| Crystal | Symmetry | Case | Theory | Remark | Result |
|---|---|---|---|---|---|
| ScSe2 | C2/m | temperature: 300, mass of: Sc, mass: 300.0 | Boltzmann equation in r2SCAN, with Sc's mass set to 300 | - | share of κ_lat due to interband phonon tunnelling at 300 K (r2SCAN, Boltzmann equation, mass substitution on one element) 1.79 %; Γ_4ph/Γ_total of heat-carrying phonons at 300 K (r2SCAN, BTE, mass of one element changed) 10.9 %; phonon mean free path at 50% cumulative lattice thermal conductivity at 300 K (BTE, r2SCAN, one element's mass changed) 36.0 nm; κph,a (300 K, r2SCAN BTE, modified mass for one atomic species) 1.88 W/mK; r2SCAN lattice thermal conductivity κ_lat in the b direction at 300 K from the Boltzmann transport equation with one element's mass altered 5.37 W/mK; r²SCAN Boltzmann transport lattice thermal conductivity κ_lat along c at 300 K with an artificial mass for one element 4.92 W/mK |
| defect chalcopyrite cadmium gallium telluride | I-4 | - | r2SCAN+rVV10 | - | net magnetization 0.00 μB/atom |
| KP | P212121 | - | r2SCAN+rVV10 | - | net magnetization 0.00 μB/atom |
| InMg2SbO6 | R3 | (0001) surface plane | r2SCAN | - | surface energy 1.08 J/m² |
| cubic double perovskite barium magnesium tungstate | - | - | Boltzmann equation in r2SCAN | - | fraction of the phonon thermal conductivity carried by interband tunneling at 300 K (r2SCAN BTE) 4.25 %; ratio of largest to smallest principal lattice thermal conductivity at 300 K from the phonon Boltzmann equation at the r²SCAN level 1.00; lattice thermal conductivity along the least conductive direction at 300 K (r2SCAN) 7.58 W/mK; ⟨Γ/ω⟩ (phonon BTE, r2SCAN, 300 K) 1.58 %; Tr(κL)/3 at 300 K from DFT (r2SCAN) and the Boltzmann transport equation 7.58 W/mK |
| GaZn2AgSe4 | I-42m | gap: HSE06, wavelength: 589, thickness: 500 | r2SCAN with independent particles and HSE06's gap | - | polarization anisotropy of the absorption onset 0.06 eV; α(589 nm) 3.19 per μm; theoretical maximum solar cell efficiency for a film 500 nm thick 23.9 %; ion-clamped dielectric constant within the independent-particle approximation (IPA) 6.60 |
| ordered Ba0.4Sr0.4Ca0.2TiO3 | Pm | - | HSE06 | - | theoretical smallest valence-to-conduction band separation at the same k-point 3.91 eV; theoretical E_gap with SO coupling 3.48 eV; mass density 5.26 g/cm3; energy relative to competing phases 15 meV atom⁻¹ |
| Ti2AlC MAX phase | P63/mmc | - | r2SCAN | - | r2SCAN resistivity of a square wire of width 8 nm at 300 K, including any spin-orbit correction 16.8 uOhm cm; Drude momentum relaxation time of electrons at 300 K in r2SCAN, with any spin-orbit coupling correction included 28.1 fs; phonon-limited resistivity at 77 K from the Ziman formula (r2SCAN, including any spin-orbit correction) 0.66 uOhm cm; Drude plasma frequency from r2SCAN, SOC-corrected where applicable 3.95 eV; temperature coefficient of the phonon-limited resistivity at 300 K (r2SCAN, with any spin-orbit correction) 0.449 % per K; resistivity anisotropy ρ_max/ρ_min 3.95 |
| Zn3Ag2La | P6/mmm | - | r2SCAN | - | G 37 GPa; elastic modulus (E) 97 GPa |
| La5Pt2O12 | C2/m | - | r2SCAN | - | theoretical band gap 0.00 eV |
| Cd2Na | P6/mmm | (10-12) surface plane | r2SCAN+rVV10 | - | work function 3.18 eV |
| Sn2CuTb | P4/nmm | - | r2SCAN | 4f moments left out | net magnetization 0.00 μB/atom |
| Ga2Zr4S | Pbam | - | r2SCAN | - | cell volume per atom 20.8 Å^3/atom |
| 1T-zirconium disulfide | - | - | optB86b-vdW | - | cell volume per atom 22.4 Å^3/atom |
| Na2Zr(OH)6 | R3 | - | r2SCAN+rVV10 | - | bulk modulus B 36 GPa |
| AlZnAsS | R3m | temperature: 900, carriers: electrons, doping: 19 | r2SCAN's bands with HSE06's correction to the gap (with spin-orbit coupling) | - | theoretical E_gap with SO coupling 2.18 eV |